Computed values

beta-silicon nitride (space group P63/m), substitutional Re on the Si site (ReSi), net spin 1 μB at charge 0 and 0 μB at charge -1 by r2SCAN (remark: such barriers missed their lab check, and real ones can be far lower) => classical e⁻ capture barrier (CCD curve crossing, q_initial = 0) 0.82 eV, non-radiative electron-capture barrier by Marcus theory, starting from charge state 0 0.78 eV, non-radiative hole-capture barrier by Marcus theory, starting from charge state -1 2.04 eV
interstitial Ru in organosilicate glass (SiCOH), CH3/Si = 1/3, charge 0, mean over cells by DD-PBE0 on r2SCAN geometries (remark: not checked against measurements; the glass is a bond-switching model; a saddle is unconfirmed; a lower path may be missing) => diffusion barrier for 10 Å of travel starting at the global-minimum site 2.17 eV
wurtzite Al0.67Sc0.33N with Ca on 2.08% of the cation sites and Hf on 2.08% of the cation sites, stress-free, one quasi-random Al30Sc16HfCaN48 cell by HSE06 => ε⊥^S (static, E ⊥ c) 9.40, c-axis static dielectric constant, strain-clamped 13.20
cubic ruthenium aluminide (RuAl) (space group Pm-3m), crystal surface cut parallel to the (3 -1 1) plane, unreconstructed, vicinal to Al-ended (100), second lowest-energy edge termination in PBEsol at midway chemical potentials, whose least coordinated atom is Al with 4 neighbours, with 1 more Al atom per period than the crystal and its terraces would have by RPBE on rescaled PBEsol geometries (remark: not checked against measurements) => surface energy σ (chemical potentials midway between the pure elements' limits) 2.0 J m-2